| Compound | Space group | System | Method | Remark | Result |
|---|---|---|---|---|---|
| alpha-quartz silica | #154 | Ge_Si-Oᵢ associate, spin-1/2 center with charge -1 and roughly C1 symmetry | DD-PBE0 on HSE06 geometries | - | total net spin on germanium atoms -0.02 electrons; total net spin on oxygen atoms 1.04 electrons; total net spin on silicon atoms -0.02 electrons |
| elementary step *SiClI₂ → *SiI₂ + *Cl on the Si/Ti-terminated (131) facet of TiSi₂ (C54 structure, a < b < c) | - | - | RPBE//rev-vdW-DF2 | no saddle, and the path may rise further | activation energy along the proposed path, from the adsorbed reactant 0.05 eV |
| SiH2I2 adsorbed on bare bixbyite Y2O3(111) | - | coverage 0.52 per nm², intact | r2SCAN+rVV10 | not checked against measurements; at best metastable, as a reacted form is lower in r2SCAN+rVV10 | adsorption energy (negative if bound) -0.70 eV |
| purple plague | #225 | gold-on-aluminum-site plus aluminum monovacancy pair | PBEsol + transition-state theory with r2SCAN vibrations | the same calculation in r2SCAN missed its lab check on diffusion in compounds | log10 of the defect diffusion coefficient in cm²/s at 300 °C -10.4 |
| amorphous-phase InGaZnO₄ | - | O atom (bonded to 4 In; 3.18 Å from the defect) at an O vacancy holding one H (charge -1; as H on metal; the missing O was bonded to 1 In and 2 Zn; nearest metals Zn at 1.9 Å, In at 2.2 Å, Zn at 2.4 Å, Ga at 3.0 Å and Zn at 3.5 Å) | r2SCAN | such values missed their lab check; a learned potential made the glass; metals trap two of the electrons, and in HSE06 such forms are almost never as stable as charge +1 | nuclear quadrupole coupling constant C_Q of ¹⁷O 3.98 MHz; EFG asymmetry parameter η 0.38 |
| gas-phase reaction RhBr → Rh + Br | - | - | a collision-limit estimate on CCSD(T)//PBE0-D3(BJ) | not checked against measurements; spin-orbit coupling is treated only roughly; a ground state's spin is unsure; the program warned about an electronic state | maximum possible log10 k∞ at 200 °C, k∞ in s⁻¹ -23.1; maximum possible log10 k∞ at 300 °C, k∞ in s⁻¹ -16.5; maximum possible log10 k∞ at 400 °C, k∞ in s⁻¹ -11.9 |
| two H trapped at one O vacancy in amorphous In–Ga–O with an In:Ga cation ratio of 1:1 | - | - | HSE06 | a learned potential made the glass; not checked against measurements; the RPA puts such levels lower in energy | site-to-site standard deviation of the +2/0 thermodynamic transition level 0.21 eV; SD of the (+2/0) CTL over sites, with any downhill hop taken in both charge states 0.25 eV |
| bare (111)-oriented iridium surface | - | Cl atom (in CH3Cl2Si; bonded to Si) of reacted SiMeCl3 (split into CH3Cl2Si (on Ir) and Cl (on Ir)), adsorbate coverage of 0.98 per nm² | PBEsol ΔSCF on r2SCAN+rVV10 geometries | not checked against measurements; other products may be lower | core-level Cl 2p3/2 binding-energy shift (relative to Cl bonded to Si in gaseous SiMeCl3, after adding the adsorbate-free surface's work function) -1.92 eV |
| Sr₂TiO₄ member of the Ruddlesden-Popper homologous series | - | (001) layer, -1% equibiaxial strain, I4/mmm monodomain, Ruddlesden-Popper aristotype axes a ≤ b, constant-strain conditions at 0 K | PBEsol | the same calculation in r2SCAN+rVV10 missed its lab check | effective dielectric constant perpendicular to the film plane over a ±1 MV/cm field range 21.2; induced out-of-plane polarisation at a field of 1 MV/cm 1.79 μC cm⁻²; dielectric energy storage density under a field of 1 MV/cm perpendicular to the film 0.89 J/cm³ |
| Al₃Ru₂ | #139 | migration of a lattice Al atom into a neighboring V_Al site, 2.77 Å hop from Wyckoff site 2a to Wyckoff site 4e on the Al sublattice, jump vector (0, 0, -0.19) in fractional coordinates | RPBE | not checked against measurements | migration barrier 1.81 eV; reverse migration barrier 0.56 eV |
| YF₃(010) surface | - | reaction Y(hfac)3* → Y vacancy + Y(hfac)3(g) at a top Y atom (originally bonded to 8 F), cell area 1.66 nm² | HSE06-D3(BJ)//r2SCAN+rVV10 | not checked against measurements; a state may be metastable; crowded by its periodic images | desorption energy of the etching product 2.87 eV |
| Si(100)-(2×1):H with one H per dimer atom | - | (1-ethyl-1,4-cyclohexadiene)(ethylbenzene)ruthenium adsorbed, supercell area of 1.18 nm² | transition-state theory on HSE06-D3(BJ)//r2SCAN+rVV10 | not checked against measurements | 150 °C rate constant for desorption as the intact molecule, as log10(k/s⁻¹) 10.2; 250 °C rate constant for desorption as the intact molecule, as log10(k/s⁻¹) 11.8; 350 °C rate constant for desorption as the intact molecule, as log10(k/s⁻¹) 12.8 |
| OH adsorbed on the N/Ti-terminated TiN(100) surface | - | - | rev-vdW-DF2 | - | d_min(O–Ti), adsorbate O to surface Ti 1.87 Å; O–H bond length in the adsorbate 0.97 Å |
| a free-standing (001) film of 6 cation layers cut from polar orthorhombic (Pca21) HfO2 | - | polar axis c, with 2 HF taken up on each face per 26 Å² cell, faces named by its polarization as cut | one-shot HSE06 on r2SCAN+rVV10 orbitals and geometries | not checked against measurements; the film left that phase as it relaxed, and what it became depends on the search; rough, as the bare film leaves this phase | adsorption energy per HF relative to the bare film (negative if favorable) -1.989 eV |
| gaseous MgCp(NHtBu) | - | - | PBE0-D3(BJ) | - | Mg-C bond distance, center to ligand 2.313 Å; Mg-N bond distance, center to ligand 1.898 Å; IAO charge on the central Mg 1.68 e; Bader charge of the central Mg atom 1.69 e |
| the aqueous cleavage of the Hf-N bond of Hf(OH)3-NHHf(OH)3 (a cluster model of the oxidised surface of a nitride of Hf) by HF with H3O⁺ | - | 3 further explicit waters, etchant at 1 mol/L, its parts already together, a path on which the metal first binds the new group | LC-ωPBE-D3(BJ)/SMD//B3LYP-D4 | this method missed its lab check; includes the metal's uptake of water; the metal may hold too few waters; forms with a further bridge, which can be much lower, were left out | free energy of the pre-reaction complex with respect to the isolated reactants at 25 °C -198.7 kJ/mol; G(TS1) − G(separated reactants) for Hf–F formation at 25 °C -166.2 kJ/mol; G(intermediate) − G(separated reactants) at 25 °C (bond intact, new non-aqua ligand on the metal) -248.0 kJ/mol; G_rel of the product complex (25 °C, reference: infinitely separated reactants) -312.3 kJ/mol |
| CoSi | P213 | C on Si's site | PBEsol + defect scattering theory | not checked against measurements; only the initial slope, as a whole at.% may add far less; may not be converged with the cell's size | residual resistivity per atomic percent in the dilute limit 70.8 μΩ cm per at.% |
| short-circuited Mo(110)/Pca2_1-Hf₀.₅Zr₀.₅O₂(001)/Mo(110) heterostructure | - | 8 cation planes thick, ordered alloy, bcc Mo strained to fit the film, abrupt single-domain model, polarization counted from cubic fluorite, with 1/2 O removed and 1/2 F added for each outermost cation at its top interface | r2SCAN+rVV10 | not checked against measurements | polarisation-induced change in mean electron barrier Δφn (both interfaces, up state minus down state) 0.10 eV; energy per unit area for upward polarization relative to downward -0.14 J/m²; top-contact voltage for zero energy difference between opposite polarizations, to linear order 0.13 V |
| Ni3 cluster adsorbed on monolayer MoSe₂ | - | lowest-energy 3D or upright configuration | r2SCAN+rVV10 | - | shortest Ni-Ni internuclear distance in the cluster 2.32 Å; shortest bond length to surface Se 2.20 Å; net Bader charge of the cluster 0.41 e; cluster-projected net spin moment, Hirshfeld scheme 2.0 Bohr magnetons; cluster–support adhesion energy, E_adh (gas-phase cluster fixed in the adsorbed geometry as reference, positive for binding) 4.25 eV |
| the gas-phase reaction In(NEt2)3 + HF → InF(NEt2)2 + HNEt2 | - | - | r2SCAN-D4//PBE0-D3(BJ) | not checked against measurements | enthalpy change of the reaction at 298 K -77.3 kJ/mol |
| atomic iodine adsorbed as a layer on Al/Sc-terminated Al₃Sc(111) | - | A = 1.16 nm² | rev-vdW-DF2 | not checked against measurements | average formation energy per adsorbed species at 0.9 per square nanometre, relative to I2 in the gas phase -1.94 eV; average formation energy per adsorbed species at 1.7 per square nanometre, relative to I2 in the gas phase -1.95 eV; average formation energy per adsorbed species at 2.6 per square nanometre, relative to I2 in the gas phase -1.93 eV; average formation energy per adsorbed species at 3.4 per square nanometre, relative to I2 in the gas phase -1.91 eV; average formation energy per adsorbed species at 4.3 per square nanometre, relative to I2 in the gas phase -1.85 eV; average formation energy per adsorbed species at 5.2 per square nanometre, relative to I2 in the gas phase -1.80 eV |
| zinc-blende Ge₀.₅Si₀.₅ | #216 | point defect Mn_Si | r2SCAN | - | unpaired-spin count for q = 0 3; unpaired-spin count for q = -1 4; unpaired-spin count for q = -2 5; μ_Mn in the PAW sphere at defect charge state q = 0 3.65 Bohr magnetons; μ_Mn in the PAW sphere at defect charge state q = -1 3.81 Bohr magnetons; μ_Mn in the PAW sphere at defect charge state q = -2 3.99 Bohr magnetons |
| Y-doped wurtzite Al₀.₇₅Sc₀.₂₅N with Y on 16.7% of cation sites | - | (0001) film, 0% biaxial strain, one Al₂₈Sc₁₂Y₈N₄₈ SQS, single-domain | PBEsol | not checked against measurements | e33 piezoelectric coefficient 2.73 C m⁻²; e31 piezoelectric coefficient -0.79 C m⁻²; e15 piezoelectric coefficient -0.30 C m⁻²; e31,f piezoelectric coefficient of a substrate-clamped film -2.81 C m⁻² |
| the gas-phase dissociation InHF2 → InF2 + H | - | - | r2SCAN-D4//ωB97X-D3(BJ) | not checked against measurements | 0 K bond dissociation energy 2.78 eV |
| Cu in place of one Si atom 1.4 Å below the Si-terminated MnP-type RhSi(011) surface | - | axes b < a < c | RPBE on rescaled rev-vdW-DF2 geometries | the same calculation in rev-vdW-DF2 missed its lab check on pure metals | substitution energy of Cu for Si relative to bulk Cu and bulk Si 2.30 eV; seg. energy (ref. like site at depth 4.2 Å, negative favors this site) -0.09 eV |
| La in place of Hf at the 180° domain wall on (100) in polar orthorhombic (Pca21) HfO2 | - | with the tetragonal pattern kept and the polar layers in register, charge -1, defect at (0, 0, 0) of the non-polar parent's cell, one defect per 51 Å² of wall, wall moving with oxygen staying in its cation tetrahedron | r2SCAN on r2SCAN+rVV10 geometries | not checked against measurements; depends on the cell's width | total barrier to moving the same area of domain wall with no defect present 0.321 eV |
| cleavage of fluorine from surface-bound SiFI₃, with SiI₃ and F both staying adsorbed, on NbSi₂(10-12) terminated by silicon | - | - | harmonic transition-state theory on rev-vdW-DF2 | this method missed its lab check on barriers; the path may rise further; only an estimate, as no saddle converged | log10 k_fwd (s⁻¹) at 200 °C 9.3; log10 k_fwd (s⁻¹) at 300 °C 9.8; log10 k_fwd (s⁻¹) at 400 °C 10.3; log10 of the reverse rate coefficient in s⁻¹ per surface site at 300 °C, for unit coverages of the reacting species 1.6; log10 of the reaction probability per incident gas molecule at 300 °C -1.2 |
| the reaction MoF5* + SiCl3* → MoF4* + SiCl3F* on Si-terminated Mo3Si(110) | - | - | r2SCAN+rVV10//rev-vdW-DF2 | the same calculation in rev-vdW-DF2 missed its lab check; further bonds break past the saddle | ETS − EIS, with the reactants adsorbed separately as the initial state 1.01 eV |
| rutile TiO2 with 2 Al for Ti and 1 O vacancy in 16 formula units | - | lowest arrangement found, (001) film at 0% biaxial strain, space group Fmm2, the ideal rutile cell's axes a ≤ b, single domain at 0 K and fixed strain | LDA | the same calculation in r2SCAN+rVV10 missed its lab check; functionals disagree over twofold along one direction; functionals disagree on whether it's polar; the cell is polar, so this may be a frozen ferroelectric's response; undoped rutile TiO2 comes out much too soft | mean static relative permittivity 199; out-of-plane static dielectric constant 435; static relative permittivity along the a axis 81.3; b-axis static k value 81.3; static dielectric tensor component εcc 435 |
| SiH3Cl adsorbed on Mo(110) | - | - | optB88-vdW//rev-vdW-DF2 | the same calculation in rev-vdW-DF2 missed its lab check on binding energies; some starts fell apart, so it may be short-lived | G_ads (harmonic), 10 Pa, 200 °C -1.18 eV; G_ads (harmonic), 10 Pa, 300 °C -0.93 eV; G_ads (harmonic), 10 Pa, 400 °C -0.68 eV |
| amorphous InGaZnO_x (In/Ga/Zn molar ratio 3/1/1) | - | O atom (bonded to 2 In and 1 Ga; 3.35 Å from the defect) at an O vacancy (charge +2; the missing O was bonded to 3 In; nearest metals In at 2.6 Å, In at 2.6 Å, In at 2.7 Å, In at 3.1 Å and In at 3.5 Å) | HSE06 on r2SCAN geometries | such values missed their lab check; a learned potential made the glass | nuclear quadrupole coupling constant C_Q of ¹⁷O 5.77 MHz |
| reaction HCl* → Cl* + H* on Si-terminated tetragonal MoSi2(112) precovered with 8.1 Cl per nm² | - | A = 1.24 nm² | harmonic transition-state theory on RPBE//rev-vdW-DF2 | the layer has a lower arrangement that the search missed; the surface itself rearranges; counts from the reactant's rearranged layer; the top may be too high, as its layer is in a higher form than the reactant's; may include a further rebuilding of the surface | log10 of the probability of reaction per impinging gas molecule at 300 °C, provided the layer does not block it -16.9 |